Calculated properties

Formula; Symmetry; Case; Theory; Remark; Result
Co2Al2SnSi; Imma; -; DFT (LDA); doubtful: it includes the strain energy of another functional's geometry; formation energy -0.3 eV per atom
NS; P21/c; -; r2SCAN+D3(BJ); without LO-TO splitting; highest zone-center phonon 957 cm⁻¹
Ti4CSb2N; P-3m1; -; DFT (r2SCAN); -; density of states within about 0.2 eV of the Fermi level 0.563 states/eV per atom
CuZnAs; P63mc; ε_biax = +0.8% in the (11-20) plane; DFT (PBEsol); -; lowest optical phonon at the zone centre (negative if imaginary) 30.42 cm⁻¹
MgLuCu3Ag; R3m; keeping the MgScCu3Ag lattice; DFT (r2SCAN); -; density of states within about 0.2 eV of the Fermi level 0.465 states/eV per atom
TiPd3Zn2; P4/mmm; -; vdW-DF-C09; -; magnetic moment 0.0 μB per atom
NaAlAsH; P63mc; -; DFT (PBEsol); -; "elastic constant C33 41.50 GPa; elastic constant C44 20.14 GPa; Poisson's ratio (Hill average) 0.223; longitudinal speed of sound in a polycrystal 4.997 km/s; transverse speed of sound in a polycrystal 2.982 km/s; elastic Debye temperature 371.6 K"
Ta2NiIrPt2Zn2; C222; ε_biax = -0.8% in the (001) plane; r2SCAN+rVV10; -; theoretical band gap 0.0 eV